Simulation summary

formula & symmetry & system & theory & remark & result \\
\hline
t-Hf0.5Zr0.5O2:Mg (P42/nmc) with 3.12% Mg on the cation sublattice and 1.56% charge-compensating V_O on the O sublattice & - & clamped to the polar phase's (111) plane at +1% biaxial strain, in its own lowest orientation, one quasi-random Zr16Hf15MgO63 cell & DFT (PBEsol) & not checked against measurements; the tetragonal cell is distorted, and is tetragonal only on average & mean electronic dielectric constant 5.26 \\
amorphous Ta2O5 with 4.7 OH/nm² & - & reaction OH* + AcOH → OAc* + H2O (AcOH = acetic acid), 1.27 nm² cell & r²SCAN+rVV10 & not checked against measurements; one patch of a glass that a learned potential made; the slab has a lower form & reaction energy before product desorption, relative to the separated reactants -1.27 eV; E(separated products) − E(separated reactants) 0.03 eV; reaction energy from the separated reactants to the separated products, with the surface annealed -0.31 eV; product desorption energy 1.30 eV \\
amorphous oxide of Ga and Zn in the atomic ratio 2:1 & - & Ga atom (bonded to 4 O; 2.62 Å from the defect) at interstitial H (charge -1; as a hydroxyl; nearest metals Ga at 2.4 Å, Ga at 2.4 Å, Ga at 2.5 Å, Ga at 2.5 Å and Ga at 2.6 Å) & DFT (r2SCAN) & not checked against measurements; a learned potential made the glass; metals trap two of the electrons, and in HSE06 such forms are almost never as stable as charge +1; without the cell's charged background, about 0.2 eV higher per unit of positive charge; with the core hole its sign may differ & initial-state Ga 1s core-level shift (CLS) from the mean Ga binding energy in the defect-free film 0.09 eV; initial-state gallium 1s core-electron binding energy minus that of the same atom without the defect 0.28 eV \\
polar orthorhombic (Pca21) Hf0.5Zr0.5O2 with Ti on 6.25% of the cation sites & - & (111) film at 0% biaxial strain, one quasi-random Hf15Zr15Ti2O64 cell, uniform polarization reversal with oxygen crossing the cation planes, through Pbcm & DFT-LDA & the same calculation in r2SCAN+rVV10 missed its lab check; real films switch at far lower fields & intrinsic coercive field from the maximum slope of the switching path, forward 15.7 MV/cm; theoretical intrinsic coercivity from the steepest slope of the polarization-reversal path, backward 16.6 MV/cm \\
amorphous In-Zn oxide (In:Zn = 1:1) & - & O atom (bonded to 1 In and 4 Zn; 2.67 Å from the defect) at interstitial H (charge -1; as a hydroxyl; nearest metals Zn at 2.5 Å, Zn at 2.5 Å, Zn at 2.6 Å, In at 2.6 Å and In at 2.6 Å) & DFT (r2SCAN) & not checked against measurements; a learned potential made the glass; metals trap two of the electrons, and in HSE06 such forms are almost never as stable as charge +1; without the cell's charged background, about 0.2 eV higher per unit of positive charge; with the core hole its sign may differ & initial-state O 1s core-level shift (CLS) from the mean O binding energy in the defect-free film -0.17 eV; initial-state oxygen 1s core-electron binding energy minus that of the same atom without the defect 0.20 eV \\
rutile tin dioxide & P4_2/mnm, #136 & Al substituting for Sn, in its lowest form at each charge & hybrid DFT (HSE06) & not checked against measurements & ΔE_form at ε_vol = -1.5% (hydrostatic), q = -1, EF at VBM -148 meV; ΔE_form at ε_vol = +1.5% (hydrostatic), q = -1, EF at VBM 136 meV; change in defect formation energy at -2% biaxial strain in the (001) plane for charge state -1, with the Fermi level at the VBM -181 meV; change in defect formation energy at +2% biaxial strain in the (001) plane for charge state -1, with the Fermi level at the VBM 125 meV; E_form(ε = -1%) − E_form(ε = 0), uniaxial σ ∥ [100], q = -1, EF = EV, lowest-energy orientation -13 meV; E_form(ε = +1%) − E_form(ε = 0), uniaxial σ ∥ [100], q = -1, EF = EV, lowest-energy orientation 19 meV \\
N adlayer on the Al-terminated Al3Ti(110) surface & - & 1.4 nm² cell & RPBE//rev-vdW-DF2 & not checked against measurements; the surface itself rearranges; lies above a mixture of thinner and denser layers in rev-vdW-DF2 & ΔEf per adsorbate at 6.4 nm^-2 vs. N2(g), mean -0.79 eV; ΔEf per adsorbate at 8.6 nm^-2 vs. N2(g), mean -0.88 eV \\
N-for-O substitution in the TiN(001)/a-HfO2/TiN(001) stack & - & 8.6 Å from the electrode's outer plane at interface 1, in the amorphous HfO2, at a site bonded to 3 Hf, 8.6×10¹³ per cm² & LAK & one site in one model; not checked against measurements & defect formation energy at the electrode Fermi level, referenced to N2 and O2 molecules 3.09 eV \\
capture of a free electron by vapor-phase Mo(CF3)Cl5 with dissociation to MoCl5⁻ + CF3 & - & - & PBE0-D3(BJ)//ωB97X-D3(BJ) & not checked against measurements & Eth (thermochemical, 0 K) -3.86 eV \\
the gas-phase reaction Al(CH3O)Cl2 → AlHCl2 + HCHO & - & - & transition-state theory on CCSD(T)//PBE0-D3(BJ) with Lindemann falloff & the same calculation in ωB97M-V missed its lab check on main-group rates; the saddle lies below the separated products & log10 of the rate constant in s⁻¹ at 300 °C in 100 Pa of N2 -4.2 \\
bare Mo(110) surface & - & bis(cyclopentadienyl)dihydridomolybdenum adsorbed on a full inhibitor layer of acetylacetone (enol) (bound by Hacac → C5H7O2* + ½ H2; 3.3 per nm²), 1.54 nm² cell & transition-state theory on r²SCAN+rVV10 & not checked against measurements; with estimated vibrations & Arrhenius activation energy for molecular desorption (250 °C) 0.49 eV; base-10 logarithm of the Arrhenius A factor for non-dissociative desorption in s⁻¹ at 250 °C 17.0; log10 of the molecular desorption rate constant in s⁻¹ at 150 °C 11.1; log10 of the molecular desorption rate constant in s⁻¹ at 250 °C 12.3; log10 of the molecular desorption rate constant in s⁻¹ at 350 °C 13.0 \\
low-density amorphous structure of InGaZnO4 at 5.53 grams per cubic centimetre & - & In atom (bonded to 5 O; 3.78 Å from the defect) at an O vacancy (charge +2; the missing O was bonded to 2 Ga and 1 Zn; nearest metals Ga at 1.8 Å, Zn at 2.0 Å, Ga at 2.1 Å, Ga at 3.3 Å and Ga at 3.7 Å) & LAK on r²SCAN geometries & such values missed their lab check, which had only other elements; a learned potential made the glass & nuclear quadrupole interaction constant C_Q(¹¹⁵In) 327 MHz \\
amorphous In-Ga-Zn oxide (In:Ga:Zn = 2:2:1) & - & O atom (bonded to 1 In, 1 Ga and 1 Zn at 1.81 to 2.15 Å), defect-free, quenched sample 3 & r²SCAN with semicore states & such values missed their lab check; a learned potential made the glass & nuclear quadrupole coupling constant C_Q of ¹⁷O 5.92 MHz \\
reaction 1/2 CoSi(s) + Si2Cl6(g) → 1/2 CoSi2(s) + 3/2 SiCl4(g) & - & - & RPBE//rev-vdW-DF2 & not checked against measurements & electronic reaction energy ΔEr -0.19 eV; ΔrG at 200 °C, pi = 1 bar for every gas -0.46 eV; ΔrG at 300 °C, pi = 1 bar for every gas -0.50 eV; ΔrG at 400 °C, pi = 1 bar for every gas -0.55 eV \\
neutral Na atom interacting with a neutral Ag atom in vacuum & - & lowest electronic state found & scalar-relativistic r²SCAN & - & energy of the next electron configuration found above the lowest at 0.2 Å separation 0.95 eV; energy of the next electron configuration found above the lowest at 0.25 Å separation 0.83 eV; energy of the next electron configuration found above the lowest at 0.3 Å separation 0.76 eV; energy of the next electron configuration found above the lowest at 0.35 Å separation 0.81 eV; energy of the next electron configuration found above the lowest at 0.4 Å separation 0.03 eV; energy of the next electron configuration found above the lowest at 0.45 Å separation 0.31 eV \\
α-cristobalite SiO2 (101) with silanol number αOH = 4.9 nm⁻² (single silanols) & - & Hf atom (in C10H10ClHf; bonded to Cl and 10 C, and to O of the surface) of the adsorbed product of the step O-H* + HfCp2Cl2 → O-Hf(C5H5)2Cl* + HCl, coverage 0.61 per nm² & r²SCAN ΔSCF on r²SCAN+rVV10 geometries & not checked against measurements; the product may have lower forms; less sure for a transition metal in a compound & core-level Hf 4f7/2 binding-energy shift (relative to Hf bonded to 2 Cl and 10 C in gaseous HfCp2Cl2) 0.14 eV; initial-state part of the Hf 4f7/2 shift (relative to Hf bonded to 2 Cl and 10 C in gaseous HfCp2Cl2) 0.64 eV; final-state (screening) part of the Hf 4f7/2 shift (relative to Hf bonded to 2 Cl and 10 C in gaseous HfCp2Cl2) -0.50 eV \\